Relaxed structures from a DFT study of these cases:
- a 2-atom Sn cluster on TiN(111), with a full layer of O in the places of the next N
- a single Sn adatom on TiN(111), with a full layer of O in the places of the next N
- a 3-atom Sn cluster on TiN(111), with a full layer of O in the places of the next N
- a 4-atom Sn cluster on TiN(111), with a full layer of O in the places of the next N

They can include metastable forms and reference structures, such as a clean host or a free molecule. Learned potentials proposed many of the starting structures, and made any amorphous part.

A slab (N36O24SnTi48), relaxed in r2SCAN+rVV10 with the first 48 atoms held:
109
Lattice="10.3475 0 0 -5.1737 8.9612 0 0 0 27.7" pbc="T T F"
O 1.725 0 2
O 6.898 0 2
O -0.862 1.494 2
O 4.311 1.494 2
O 1.725 2.987 2
O 6.898 2.987 2
O -0.862 4.481 2
O 4.311 4.481 2
O -3.449 5.974 2
O 1.725 5.974 2
O -0.862 7.468 2
O 4.311 7.468 2
Ti 3.449 0 2.95
Ti 8.623 0 2.95
Ti 0.862 1.494 2.95
Ti 6.036 1.494 2.95
Ti -1.725 2.987 2.95
Ti 3.449 2.987 2.95
Ti 0.862 4.481 2.95
Ti 6.036 4.481 2.95
Ti -1.725 5.974 2.95
Ti 3.449 5.974 2.95
Ti -4.312 7.468 2.95
Ti 0.862 7.468 2.95
N 0 0 4.17
N 5.174 0 4.17
N 2.587 1.494 4.17
N 7.761 1.494 4.17
N 0 2.987 4.17
N 5.174 2.987 4.17
N -2.587 4.481 4.17
N 2.587 4.481 4.17
N 0 5.974 4.17
N 5.174 5.974 4.17
N -2.587 7.468 4.17
N 2.587 7.468 4.17
Ti 1.725 0 5.389
Ti 6.898 0 5.389
Ti -0.862 1.494 5.389
Ti 4.311 1.494 5.389
Ti 1.725 2.987 5.389
Ti 6.898 2.987 5.389
Ti -0.862 4.481 5.389
Ti 4.311 4.481 5.389
Ti -3.449 5.974 5.389
Ti 1.725 5.974 5.389
Ti -0.862 7.468 5.389
Ti 4.311 7.468 5.389
N 3.446 0.004 6.604
N 8.628 -0.001 6.612
N 0.86 1.498 6.612
N 6.036 1.494 6.608
N 3.446 2.991 6.612
N 8.62 2.982 6.612
N 0.862 4.48 6.608
N 6.033 4.476 6.612
N -1.728 5.969 6.604
N 3.454 5.974 6.612
N 0.867 7.467 6.604
N 6.035 7.467 6.608
Ti 2.587 1.49 7.829
Ti 7.752 1.483 7.831
Ti -0.005 2.997 7.831
Ti 5.169 2.974 7.831
Ti -2.586 4.481 7.831
Ti 2.579 4.488 7.831
Ti -0.002 5.975 7.81
Ti 5.184 5.975 7.831
Ti -2.585 7.466 7.81
Ti 2.583 7.466 7.83
Ti -5.163 8.958 7.831
Ti -0.002 8.957 7.809
N -0.863 7.467 9.024
N 1.709 0.001 9.054
N 6.906 0.012 9.054
N -0.863 1.493 9.073
N 4.318 1.507 9.054
N 1.722 2.991 9.074
N 6.895 2.982 9.074
N -0.856 4.466 9.054
N 4.311 4.48 9.073
N 1.733 5.961 9.054
N 6.882 5.973 9.054
N 4.316 7.467 9.074
Ti 3.429 0.034 10.17
Ti -1.745 5.939 10.171
Ti 0.902 7.467 10.171
Ti 0.862 1.507 10.321
Ti 6.037 1.496 10.288
Ti 3.438 2.995 10.322
Ti 8.613 2.981 10.32
Ti 0.862 4.479 10.287
Ti 6.035 4.468 10.32
Ti 3.46 5.981 10.32
Ti 6.034 7.467 10.288
Ti 3.461 8.956 10.322
O 0.012 0.003 11.249
O 2.591 1.485 11.242
O 7.757 1.48 11.249
O -0.009 2.995 11.249
O 5.164 2.977 11.249
O -2.583 4.487 11.242
O 2.583 4.492 11.249
O 5.185 5.97 11.249
O 2.577 7.468 11.242
O -0.057 6.071 11.357
O -2.475 7.467 11.357
O -0.057 8.863 11.357
Sn -0.862 7.468 12.813

A slab (N36O24SnTi48), relaxed in r2SCAN+rVV10 with the first 48 atoms held:
109
Lattice="10.3475 0 0 -5.1737 8.9612 0 0 0 27.7" pbc="T T F"
O 1.725 0 2
O 6.898 0 2
O -0.862 1.494 2
O 4.311 1.494 2
O 1.725 2.987 2
O 6.898 2.987 2
O -0.862 4.481 2
O 4.311 4.481 2
O -3.449 5.974 2
O 1.725 5.974 2
O -0.862 7.468 2
O 4.311 7.468 2
Ti 3.449 0 2.95
Ti 8.623 0 2.95
Ti 0.862 1.494 2.95
Ti 6.036 1.494 2.95
Ti -1.725 2.987 2.95
Ti 3.449 2.987 2.95
Ti 0.862 4.481 2.95
Ti 6.036 4.481 2.95
Ti -1.725 5.974 2.95
Ti 3.449 5.974 2.95
Ti -4.312 7.468 2.95
Ti 0.862 7.468 2.95
N 0 0 4.17
N 5.174 0 4.17
N 2.587 1.494 4.17
N 7.761 1.494 4.17
N 0 2.987 4.17
N 5.174 2.987 4.17
N -2.587 4.481 4.17
N 2.587 4.481 4.17
N 0 5.974 4.17
N 5.174 5.974 4.17
N -2.587 7.468 4.17
N 2.587 7.468 4.17
Ti 1.725 0 5.389
Ti 6.898 0 5.389
Ti -0.862 1.494 5.389
Ti 4.311 1.494 5.389
Ti 1.725 2.987 5.389
Ti 6.898 2.987 5.389
Ti -0.862 4.481 5.389
Ti 4.311 4.481 5.389
Ti -3.449 5.974 5.389
Ti 1.725 5.974 5.389
Ti -0.862 7.468 5.389
Ti 4.311 7.468 5.389
N 0.862 1.493 6.593
N 6.037 1.493 6.614
N 3.454 2.99 6.607
N 8.617 2.989 6.607
N 0.862 4.486 6.607
N 6.035 4.48 6.619
N -1.726 5.975 6.613
N 3.448 5.973 6.613
N 0.862 7.467 6.619
N 6.036 7.461 6.607
N -1.72 8.957 6.607
N 3.443 8.958 6.607
Ti 5.164 0.003 7.835
Ti 2.589 1.492 7.797
Ti 7.763 1.492 7.83
Ti -0.003 2.988 7.797
Ti 5.164 2.98 7.835
Ti -2.579 4.474 7.835
Ti 2.584 4.476 7.829
Ti -0.001 5.963 7.835
Ti 5.173 5.982 7.836
Ti -2.589 7.469 7.83
Ti 2.594 7.471 7.836
Ti 5.171 8.957 7.798
N 9.451 1.493 9.018
N 1.741 3.015 9.018
N -3.433 8.932 9.018
N 6.894 0 9.074
N 4.307 1.493 9.071
N 6.894 2.986 9.074
N -0.861 4.476 9.071
N 4.312 4.484 9.074
N -3.446 5.97 9.074
N 1.727 5.976 9.074
N -0.861 7.463 9.074
N 4.313 7.47 9.071
Ti 0.862 1.493 10.015
Ti 3.462 0 10.28
Ti 6.066 1.494 10.327
Ti -1.731 2.998 10.28
Ti 3.463 2.988 10.281
Ti 0.856 4.493 10.281
Ti 6.037 4.481 10.316
Ti 3.435 5.95 10.327
Ti -1.74 6.001 10.327
Ti 0.862 7.469 10.316
Ti 6.029 7.456 10.279
Ti 3.442 8.95 10.279
O 5.166 0.006 11.247
O 5.166 2.98 11.247
O -2.578 4.477 11.247
O -0.003 5.964 11.247
O 5.171 5.982 11.247
O 2.595 7.469 11.247
O 0.059 0.102 11.343
O 2.469 1.493 11.343
O 7.786 1.493 11.256
O 0.058 2.885 11.343
O 2.573 4.457 11.255
O -2.6 7.49 11.256
Sn 0.862 1.494 12.83

A slab (N36O24SnTi48), relaxed in RPBE with the first 48 atoms held:
109
Lattice="10.3475 0 0 -5.1737 8.9612 0 0 0 27.7" pbc="T T F"
O 1.725 0 2
O 6.898 0 2
O -0.862 1.494 2
O 4.311 1.494 2
O 1.725 2.987 2
O 6.898 2.987 2
O -0.862 4.481 2
O 4.311 4.481 2
O -3.449 5.974 2
O 1.725 5.974 2
O -0.862 7.468 2
O 4.311 7.468 2
Ti 3.449 0 2.95
Ti 8.623 0 2.95
Ti 0.862 1.494 2.95
Ti 6.036 1.494 2.95
Ti -1.725 2.987 2.95
Ti 3.449 2.987 2.95
Ti 0.862 4.481 2.95
Ti 6.036 4.481 2.95
Ti -1.725 5.974 2.95
Ti 3.449 5.974 2.95
Ti -4.312 7.468 2.95
Ti 0.862 7.468 2.95
N 0 0 4.17
N 5.174 0 4.17
N 2.587 1.494 4.17
N 7.761 1.494 4.17
N 0 2.987 4.17
N 5.174 2.987 4.17
N -2.587 4.481 4.17
N 2.587 4.481 4.17
N 0 5.974 4.17
N 5.174 5.974 4.17
N -2.587 7.468 4.17
N 2.587 7.468 4.17
Ti 1.725 0 5.389
Ti 6.898 0 5.389
Ti -0.862 1.494 5.389
Ti 4.311 1.494 5.389
Ti 1.725 2.987 5.389
Ti 6.898 2.987 5.389
Ti -0.862 4.481 5.389
Ti 4.311 4.481 5.389
Ti -3.449 5.974 5.389
Ti 1.725 5.974 5.389
Ti -0.862 7.468 5.389
Ti 4.311 7.468 5.389
N 3.446 0.004 6.638
N 8.627 -0.001 6.645
N 0.86 1.498 6.645
N 6.036 1.493 6.641
N 3.446 2.991 6.645
N 8.62 2.983 6.645
N 0.862 4.481 6.641
N 6.034 4.476 6.645
N -1.727 5.97 6.638
N 3.454 5.975 6.645
N -4.311 7.468 6.641
N 0.867 7.467 6.638
Ti 2.587 1.491 7.885
Ti 7.753 1.483 7.886
Ti -0.005 2.997 7.886
Ti 5.169 2.976 7.886
Ti -2.586 4.481 7.886
Ti 2.58 4.49 7.886
Ti -0.002 5.977 7.868
Ti 5.185 5.975 7.886
Ti -2.583 7.467 7.868
Ti 2.585 7.467 7.886
Ti -5.162 8.959 7.886
Ti -0.002 8.957 7.867
N 1.711 0.002 9.129
N 6.906 0.011 9.129
N -0.863 1.493 9.148
N 4.317 1.506 9.129
N 1.721 2.993 9.148
N 6.895 2.981 9.148
N -0.857 4.468 9.129
N 4.311 4.48 9.148
N 1.733 5.963 9.129
N 6.884 5.973 9.129
N -0.862 7.468 9.102
N 4.318 7.468 9.148
Ti 3.431 0.031 10.27
Ti -1.743 5.943 10.27
Ti 0.898 7.468 10.27
Ti 0.863 1.506 10.413
Ti 6.039 1.499 10.38
Ti 3.439 2.994 10.414
Ti 8.613 2.982 10.412
Ti 0.864 4.477 10.379
Ti 6.036 4.47 10.413
Ti 3.459 5.981 10.413
Ti 6.032 7.468 10.38
Ti 3.46 8.956 10.414
O 0.011 0.002 11.376
O 2.591 1.487 11.369
O 7.757 1.482 11.376
O -0.008 2.995 11.376
O 5.166 2.978 11.376
O -2.583 4.487 11.369
O 2.583 4.491 11.376
O 5.185 5.972 11.376
O 2.579 7.468 11.369
O -0.051 6.062 11.489
O -2.485 7.468 11.489
O -0.051 8.873 11.49
Sn -0.862 7.468 12.991

A slab (N36O24SnTi48), relaxed in PBEsol with the first 48 atoms held:
109
Lattice="10.3475 0 0 -5.1737 8.9612 0 0 0 27.7" pbc="T T F"
O 1.725 0 2
O 6.898 0 2
O -0.862 1.494 2
O 4.311 1.494 2
O 1.725 2.987 2
O 6.898 2.987 2
O -0.862 4.481 2
O 4.311 4.481 2
O -3.449 5.974 2
O 1.725 5.974 2
O -0.862 7.468 2
O 4.311 7.468 2
Ti 3.449 0 2.95
Ti 8.623 0 2.95
Ti 0.862 1.494 2.95
Ti 6.036 1.494 2.95
Ti -1.725 2.987 2.95
Ti 3.449 2.987 2.95
Ti 0.862 4.481 2.95
Ti 6.036 4.481 2.95
Ti -1.725 5.974 2.95
Ti 3.449 5.974 2.95
Ti -4.312 7.468 2.95
Ti 0.862 7.468 2.95
N 0 0 4.17
N 5.174 0 4.17
N 2.587 1.494 4.17
N 7.761 1.494 4.17
N 0 2.987 4.17
N 5.174 2.987 4.17
N -2.587 4.481 4.17
N 2.587 4.481 4.17
N 0 5.974 4.17
N 5.174 5.974 4.17
N -2.587 7.468 4.17
N 2.587 7.468 4.17
Ti 1.725 0 5.389
Ti 6.898 0 5.389
Ti -0.862 1.494 5.389
Ti 4.311 1.494 5.389
Ti 1.725 2.987 5.389
Ti 6.898 2.987 5.389
Ti -0.862 4.481 5.389
Ti 4.311 4.481 5.389
Ti -3.449 5.974 5.389
Ti 1.725 5.974 5.389
Ti -0.862 7.468 5.389
Ti 4.311 7.468 5.389
N 3.447 0.004 6.593
N 8.627 0 6.599
N 0.861 1.498 6.599
N 6.036 1.493 6.596
N 3.446 2.991 6.599
N 8.62 2.984 6.599
N 0.862 4.481 6.596
N 6.034 4.477 6.599
N -1.727 5.971 6.593
N 3.454 5.975 6.599
N -4.311 7.468 6.596
N 0.867 7.468 6.593
Ti 2.587 1.493 7.808
Ti 7.754 1.485 7.809
Ti -0.004 2.998 7.809
Ti 5.17 2.977 7.809
Ti -2.586 4.481 7.809
Ti 2.58 4.49 7.809
Ti -0.001 5.977 7.795
Ti 5.185 5.976 7.809
Ti -2.584 7.468 7.795
Ti 2.586 7.468 7.808
Ti -5.162 8.96 7.809
Ti -0.001 8.959 7.794
N 1.71 0.002 9.022
N 6.907 0.012 9.022
N -0.862 1.494 9.038
N 4.317 1.508 9.022
N 1.722 2.993 9.04
N 6.895 2.982 9.04
N -0.856 4.468 9.023
N 4.312 4.481 9.038
N 1.734 5.963 9.022
N 6.884 5.973 9.022
N -0.862 7.468 8.996
N 4.318 7.468 9.04
Ti 3.43 0.035 10.136
Ti -1.744 5.94 10.137
Ti 0.902 7.468 10.136
Ti 6.041 1.503 10.244
Ti 0.867 4.474 10.243
Ti 6.028 7.468 10.243
Ti 0.863 1.505 10.274
Ti 3.441 2.993 10.275
Ti 8.615 2.984 10.274
Ti 6.037 4.472 10.274
Ti 3.458 5.981 10.274
Ti 3.459 8.957 10.274
O 0.009 0.003 11.206
O 2.591 1.487 11.201
O 7.758 1.485 11.206
O -0.006 2.994 11.206
O 5.167 2.981 11.206
O -2.583 4.488 11.202
O 2.585 4.49 11.206
O 5.183 5.972 11.206
O 2.579 7.468 11.201
O -0.052 6.065 11.319
O -2.482 7.468 11.319
O -0.052 8.871 11.319
Sn -0.862 7.468 12.774

A slab (N36O24Sn2Ti48), relaxed in r2SCAN+rVV10 with the first 48 atoms held:
110
Lattice="10.3475 0 0 -5.1737 8.9612 0 0 0 27.7" pbc="T T F"
O 1.725 0 2
O 6.898 0 2
O -0.862 1.494 2
O 4.311 1.494 2
O 1.725 2.987 2
O 6.898 2.987 2
O -0.862 4.481 2
O 4.311 4.481 2
O -3.449 5.974 2
O 1.725 5.974 2
O -0.862 7.468 2
O 4.311 7.468 2
Ti 3.449 0 2.95
Ti 8.623 0 2.95
Ti 0.862 1.494 2.95
Ti 6.036 1.494 2.95
Ti -1.725 2.987 2.95
Ti 3.449 2.987 2.95
Ti 0.862 4.481 2.95
Ti 6.036 4.481 2.95
Ti -1.725 5.974 2.95
Ti 3.449 5.974 2.95
Ti -4.312 7.468 2.95
Ti 0.862 7.468 2.95
N 0 0 4.17
N 5.174 0 4.17
N 2.587 1.494 4.17
N 7.761 1.494 4.17
N 0 2.987 4.17
N 5.174 2.987 4.17
N -2.587 4.481 4.17
N 2.587 4.481 4.17
N 0 5.974 4.17
N 5.174 5.974 4.17
N -2.587 7.468 4.17
N 2.587 7.468 4.17
Ti 1.725 0 5.389
Ti 6.898 0 5.389
Ti -0.862 1.494 5.389
Ti 4.311 1.494 5.389
Ti 1.725 2.987 5.389
Ti 6.898 2.987 5.389
Ti -0.862 4.481 5.389
Ti 4.311 4.481 5.389
Ti -3.449 5.974 5.389
Ti 1.725 5.974 5.389
Ti -0.862 7.468 5.389
Ti 4.311 7.468 5.389
N 3.457 0.005 6.613
N 0.867 1.499 6.61
N 6.035 1.494 6.62
N -1.727 2.991 6.612
N 3.454 2.987 6.617
N 0.862 4.482 6.62
N 6.034 4.479 6.613
N -1.723 5.975 6.612
N 3.441 5.97 6.614
N -4.312 7.467 6.6
N 0.86 7.464 6.617
N 3.442 8.96 6.61
Ti -0.002 0.003 7.81
Ti 2.585 1.496 7.845
Ti 7.769 1.495 7.834
Ti -0.006 2.981 7.833
Ti -2.588 4.483 7.847
Ti 5.166 5.98 7.814
Ti -2.588 7.477 7.814
Ti 2.585 7.47 7.846
Ti 5.181 2.997 7.859
Ti 2.585 4.474 7.855
Ti -0.012 5.972 7.858
Ti 0.006 8.959 7.855
N 1.754 0.015 9.024
N -0.861 1.492 9.05
N -3.443 5.964 9.037
N 4.284 7.45 9.023
N 4.317 1.497 9.091
N 1.734 2.994 9.075
N 6.884 2.982 9.065
N -0.85 4.491 9.065
N 4.31 4.483 9.087
N 1.72 5.971 9.091
N -0.864 7.47 9.086
N 1.714 8.956 9.075
Ti -4.317 7.476 10.051
Ti 0.904 1.492 10.187
Ti -1.763 3.054 10.192
Ti 3.43 8.924 10.187
Ti 3.481 0.008 10.298
Ti 6.027 1.491 10.297
Ti 0.871 4.49 10.298
Ti 6.042 4.462 10.285
Ti -1.71 5.961 10.285
Ti 3.429 5.952 10.297
Ti 3.457 2.963 10.355
Ti 0.881 7.451 10.353
O 2.567 1.482 11.271
O 5.181 3.001 11.276
O -2.593 4.492 11.28
O 2.593 4.472 11.275
O -0.014 5.975 11.275
O 2.608 7.48 11.271
O 0.005 8.952 11.275
O 7.882 1.493 11.388
O -0.06 2.881 11.388
O 5.239 6.08 11.378
O -2.71 7.465 11.378
O 0.001 0 11.486
Sn -0.921 1.596 12.831
Sn -4.216 7.303 12.869

A slab (N36O24Sn2Ti48), relaxed in r2SCAN+rVV10 with the first 48 atoms held:
110
Lattice="10.3475 0 0 -5.1737 8.9612 0 0 0 27.7" pbc="T T F"
O 1.725 0 2
O 6.898 0 2
O -0.862 1.494 2
O 4.311 1.494 2
O 1.725 2.987 2
O 6.898 2.987 2
O -0.862 4.481 2
O 4.311 4.481 2
O -3.449 5.974 2
O 1.725 5.974 2
O -0.862 7.468 2
O 4.311 7.468 2
Ti 3.449 0 2.95
Ti 8.623 0 2.95
Ti 0.862 1.494 2.95
Ti 6.036 1.494 2.95
Ti -1.725 2.987 2.95
Ti 3.449 2.987 2.95
Ti 0.862 4.481 2.95
Ti 6.036 4.481 2.95
Ti -1.725 5.974 2.95
Ti 3.449 5.974 2.95
Ti -4.312 7.468 2.95
Ti 0.862 7.468 2.95
N 0 0 4.17
N 5.174 0 4.17
N 2.587 1.494 4.17
N 7.761 1.494 4.17
N 0 2.987 4.17
N 5.174 2.987 4.17
N -2.587 4.481 4.17
N 2.587 4.481 4.17
N 0 5.974 4.17
N 5.174 5.974 4.17
N -2.587 7.468 4.17
N 2.587 7.468 4.17
Ti 1.725 0 5.389
Ti 6.898 0 5.389
Ti -0.862 1.494 5.389
Ti 4.311 1.494 5.389
Ti 1.725 2.987 5.389
Ti 6.898 2.987 5.389
Ti -0.862 4.481 5.389
Ti 4.311 4.481 5.389
Ti -3.449 5.974 5.389
Ti 1.725 5.974 5.389
Ti -0.862 7.468 5.389
Ti 4.311 7.468 5.389
N 8.626 0.004 6.614
N 0.86 1.49 6.614
N 6.041 1.495 6.611
N -1.716 2.987 6.614
N 3.444 2.987 6.61
N 0.86 4.484 6.614
N 6.041 4.479 6.611
N -1.722 5.97 6.614
N 3.444 5.979 6.611
N 0.859 7.472 6.609
N 6.032 7.463 6.609
N -1.73 8.955 6.611
Ti 5.169 0.013 7.826
Ti 2.589 1.494 7.834
Ti 7.76 1.502 7.843
Ti 0.018 2.987 7.848
Ti 5.167 2.987 7.818
Ti 2.589 4.479 7.834
Ti 7.759 4.471 7.842
Ti 5.169 5.96 7.827
Ti -2.599 7.458 7.84
Ti 2.576 7.476 7.839
Ti 0.008 5.985 7.853
Ti -5.167 8.949 7.853
N 4.319 1.492 9.042
N 4.319 4.48 9.042
N 6.902 0.001 9.071
N -0.858 1.496 9.087
N 1.712 2.987 9.068
N 6.917 2.986 9.054
N -0.858 4.478 9.088
N -3.445 5.972 9.071
N 1.703 5.976 9.059
N -0.855 7.45 9.06
N 4.319 7.485 9.06
N -3.471 8.959 9.06
Ti 3.432 2.987 10.149
Ti 6.084 1.494 10.199
Ti 6.083 4.48 10.199
Ti 3.413 6.032 10.155
Ti -1.761 8.902 10.157
Ti 8.628 0.011 10.335
Ti 0.844 1.482 10.3
Ti -1.696 2.988 10.34
Ti 0.845 4.492 10.301
Ti -1.719 5.963 10.336
Ti 0.883 7.449 10.295
Ti -4.292 7.486 10.294
O 7.746 1.502 11.268
O 0.02 2.987 11.276
O 7.745 4.471 11.268
O 0 5.989 11.276
O -2.581 7.469 11.27
O 2.594 7.466 11.27
O 5.173 8.946 11.276
O 5.12 0.085 11.371
O 2.692 1.479 11.378
O 2.691 4.495 11.378
O 5.119 5.889 11.371
O 5.031 2.987 11.533
Sn 4.214 1.257 12.842
Sn 4.213 4.719 12.842

A slab (N36O24Sn2Ti48, net moment 2 μB), relaxed in r2SCAN+rVV10 with the first 48 atoms held:
110
Lattice="10.3475 0 0 -5.1737 8.9612 0 0 0 27.7" pbc="T T F"
O 1.725 0 2
O 6.898 0 2
O -0.862 1.494 2
O 4.311 1.494 2
O 1.725 2.987 2
O 6.898 2.987 2
O -0.862 4.481 2
O 4.311 4.481 2
O -3.449 5.974 2
O 1.725 5.974 2
O -0.862 7.468 2
O 4.311 7.468 2
Ti 3.449 0 2.95
Ti 8.623 0 2.95
Ti 0.862 1.494 2.95
Ti 6.036 1.494 2.95
Ti -1.725 2.987 2.95
Ti 3.449 2.987 2.95
Ti 0.862 4.481 2.95
Ti 6.036 4.481 2.95
Ti -1.725 5.974 2.95
Ti 3.449 5.974 2.95
Ti -4.312 7.468 2.95
Ti 0.862 7.468 2.95
N 0 0 4.17
N 5.174 0 4.17
N 2.587 1.494 4.17
N 7.761 1.494 4.17
N 0 2.987 4.17
N 5.174 2.987 4.17
N -2.587 4.481 4.17
N 2.587 4.481 4.17
N 0 5.974 4.17
N 5.174 5.974 4.17
N -2.587 7.468 4.17
N 2.587 7.468 4.17
Ti 1.725 0 5.389
Ti 6.898 0 5.389
Ti -0.862 1.494 5.389
Ti 4.311 1.494 5.389
Ti 1.725 2.987 5.389
Ti 6.898 2.987 5.389
Ti -0.862 4.481 5.389
Ti 4.311 4.481 5.389
Ti -3.449 5.974 5.389
Ti 1.725 5.974 5.389
Ti -0.862 7.468 5.389
Ti 4.311 7.468 5.389
N 3.454 0 6.604
N 8.622 0 6.609
N 0.86 1.498 6.604
N 6.041 1.493 6.613
N -1.727 2.992 6.613
N 3.45 2.988 6.609
N 0.86 4.485 6.613
N 6.033 4.477 6.613
N -1.724 5.973 6.609
N 3.447 5.97 6.613
N 0.867 7.468 6.613
N 6.033 7.463 6.604
Ti 0.002 0 7.808
Ti 5.168 0 7.831
Ti 2.586 1.492 7.808
Ti 7.773 1.491 7.833
Ti 0.003 2.982 7.831
Ti 5.166 2.978 7.833
Ti -2.591 4.492 7.833
Ti 2.582 4.469 7.833
Ti -0.008 5.984 7.833
Ti 5.177 5.979 7.831
Ti -2.588 7.469 7.809
Ti 2.599 7.47 7.833
N 1.725 0 9.023
N 6.905 0 9.075
N 4.32 1.508 9.055
N 9.468 1.494 9.055
N 1.733 3.002 9.055
N 6.898 2.987 9.075
N -0.866 4.487 9.075
N 4.308 4.475 9.075
N -3.441 5.959 9.055
N 1.725 5.974 9.075
N -0.853 7.454 9.055
N 4.294 7.468 9.055
Ti 3.494 0.001 10.168
Ti 0.84 1.532 10.168
Ti 6.014 7.43 10.168
Ti 8.625 0.001 10.295
Ti 6.05 1.489 10.322
Ti -1.726 3.004 10.323
Ti 3.449 2.986 10.295
Ti 0.85 4.491 10.322
Ti 6.024 4.473 10.322
Ti -1.726 5.977 10.295
Ti 3.448 5.96 10.323
Ti 0.876 7.475 10.322
O 5.166 0 11.239
O 7.774 1.497 11.249
O 0.004 2.98 11.239
O 5.17 2.975 11.249
O 2.578 4.471 11.249
O 7.752 4.49 11.25
O -0.004 5.987 11.249
O 5.177 5.981 11.239
O 2.6 7.465 11.249
O 0.126 0 11.36
O 2.524 1.385 11.36
O -2.65 7.577 11.36
Sn 1.724 0 12.805
Sn -3.449 8.958 15.605

A slab (N36O24Sn2Ti48), relaxed in RPBE with the first 48 atoms held:
110
Lattice="10.3475 0 0 -5.1737 8.9612 0 0 0 27.7" pbc="T T F"
O 1.725 0 2
O 6.898 0 2
O -0.862 1.494 2
O 4.311 1.494 2
O 1.725 2.987 2
O 6.898 2.987 2
O -0.862 4.481 2
O 4.311 4.481 2
O -3.449 5.974 2
O 1.725 5.974 2
O -0.862 7.468 2
O 4.311 7.468 2
Ti 3.449 0 2.95
Ti 8.623 0 2.95
Ti 0.862 1.494 2.95
Ti 6.036 1.494 2.95
Ti -1.725 2.987 2.95
Ti 3.449 2.987 2.95
Ti 0.862 4.481 2.95
Ti 6.036 4.481 2.95
Ti -1.725 5.974 2.95
Ti 3.449 5.974 2.95
Ti -4.312 7.468 2.95
Ti 0.862 7.468 2.95
N 0 0 4.17
N 5.174 0 4.17
N 2.587 1.494 4.17
N 7.761 1.494 4.17
N 0 2.987 4.17
N 5.174 2.987 4.17
N -2.587 4.481 4.17
N 2.587 4.481 4.17
N 0 5.974 4.17
N 5.174 5.974 4.17
N -2.587 7.468 4.17
N 2.587 7.468 4.17
Ti 1.725 0 5.389
Ti 6.898 0 5.389
Ti -0.862 1.494 5.389
Ti 4.311 1.494 5.389
Ti 1.725 2.987 5.389
Ti 6.898 2.987 5.389
Ti -0.862 4.481 5.389
Ti 4.311 4.481 5.389
Ti -3.449 5.974 5.389
Ti 1.725 5.974 5.389
Ti -0.862 7.468 5.389
Ti 4.311 7.468 5.389
N 3.457 0.004 6.646
N 0.867 1.498 6.643
N -1.727 2.991 6.644
N 3.453 2.986 6.649
N 6.033 4.48 6.645
N -1.723 5.976 6.645
N 3.442 5.97 6.646
N -4.312 7.468 6.634
N 0.861 7.464 6.649
N 3.443 8.96 6.643
N 6.036 1.494 6.652
N 0.862 4.481 6.652
Ti -0.002 0.004 7.868
Ti 2.585 1.494 7.9
Ti 7.77 1.495 7.888
Ti -0.006 2.98 7.888
Ti 5.18 2.996 7.911
Ti -2.59 4.485 7.9
Ti 2.585 4.473 7.908
Ti -0.011 5.973 7.91
Ti 5.165 5.98 7.87
Ti -2.588 7.478 7.87
Ti 2.587 7.469 7.901
Ti 0.007 8.959 7.908
N 1.748 0.013 9.102
N -0.861 1.491 9.125
N 1.732 2.991 9.149
N 6.884 2.983 9.136
N -0.851 4.491 9.136
N -3.446 5.969 9.113
N 4.289 7.454 9.102
N 1.717 8.957 9.149
N 4.317 1.495 9.163
N 4.309 4.482 9.159
N 1.72 5.97 9.163
N -0.863 7.47 9.159
Ti -4.314 7.472 10.163
Ti 0.901 1.493 10.287
Ti -1.759 3.048 10.284
Ti 3.431 8.927 10.288
Ti 3.479 0.009 10.388
Ti 6.022 1.491 10.386
Ti 3.457 2.966 10.444
Ti 0.873 4.494 10.387
Ti 6.044 4.46 10.373
Ti -1.71 5.958 10.373
Ti 3.427 5.953 10.387
Ti 0.878 7.452 10.443
O 2.571 1.486 11.394
O 5.181 2.999 11.401
O -2.591 4.487 11.401
O 2.592 4.475 11.4
O -0.014 5.973 11.4
O 2.602 7.477 11.395
O 0.002 8.954 11.4
O 7.868 1.495 11.518
O -0.054 2.894 11.518
O 5.232 6.062 11.511
O -2.692 7.461 11.511
O -0.002 0.005 11.636
Sn -0.937 1.624 13.012
Sn -4.205 7.285 13.044
